Formula  Symmetry  Case  Method  Result  observed
CsNa2H3  No. 71  -  HSE06 hybrid DFT  calculated bandgap energy 3.88 eV  -
Cs2CuSb  No. 63  -  HSE06 hybrid DFT  atomic volume 41.2 A^3/atom  -
Eu(OH)Cl  No. 160  -  r2SCAN+rVV10  calculated Eg (direct) 0.72 eV  -
ThCr2Si2-type KNi2Se2  No. 139  -  r2SCAN meta-GGA  net magnetic moment μ 0.47 Bohr magnetons per atom  -
Li4SbF7  No. 216  -  r2SCAN meta-GGA  net magnetic moment μ 0.00 Bohr magnetons per atom  -
MgBe2Se3  No. 36  -  DD-r2SCANH with spin-orbit coupling  calculated bandgap energy 4.93 eV  -
Li10Co5I24  No. 2  -  r2SCAN+rVV10  atomic volume 29.6 A^3/atom  -
PbYCl5  C2/c  -  r2SCAN+rVV10  formation energy from the elements -2.08 eV atom⁻¹  -
cadmium pyroborate  No. 34  -  r2SCAN meta-GGA  formation energy from the elements -2.03 eV atom⁻¹  -
RbSnF3  No. 11  -  HSE06 hybrid DFT  calculated Eg (direct) 4.61 eV  -
Mn2NiGe  No. 123  -  r2SCAN meta-GGA  formation energy ΔEcp relative to the most competing phases 36 meV atom⁻¹; DOS at EF 0.57 per eV per atom  -
strontium hexaboride  No. 221  -  DFT (PBE)  incompressibility 147 GPa  -
BaBi3O4Te2  No. 38  -  r2SCAN meta-GGA  net magnetic moment μ 0.00 Bohr magnetons per atom  -
Bi(OH)F2  No. 1  -  r2SCAN+rVV10  formation energy from the elements -1.98 eV atom⁻¹  -
cubic sodium selenoantimonate  No. 217  -  DD-r2SCANH with spin-orbit coupling  calculated bandgap energy 2.39 eV  -
RbMgMnSb2  Cmme  -  r2SCAN meta-GGA  formation energy from the elements -0.49 eV atom⁻¹  -
Ba2UVO6  Fm-3m  -  r2SCAN meta-GGA  theoretical density 7.50 g/cm3; formation energy ΔEcp relative to the most competing phases -51 meV atom⁻¹; cohesive energy (E_coh) 6.41 eV atom⁻¹  -
Rb2Ag2SnSe4  No. 72  -  r2SCAN+rVV10  calculated bandgap energy 1.27 eV  -
Zr5GaSb3  P63/mcm  -  r2SCAN meta-GGA  atomic volume 21.1 A^3/atom  -
KLuSe2  R-3m  -  DFT (PBE)  atomic volume 28.5 A^3/atom  -
antifluorite Na2Se  Fm-3m  -  r2SCAN+rVV10  formation energy from the elements -1.25 eV atom⁻¹  formation enthalpy -337.7 kJ/mol (single crystal, 298.15 K, average of two measurements, solution calorimetry)
NaVH4  No. 99  -  r2SCAN meta-GGA  formation energy from the elements -0.20 eV atom⁻¹  -
Cs2MnVF6  No. 51  -  r2SCAN+U  formation energy from the elements -2.98 eV atom⁻¹  -
K2ZnGe3  No. 191  spin-unpolarized  r2SCAN meta-GGA  atomic volume 27.5 A^3/atom  -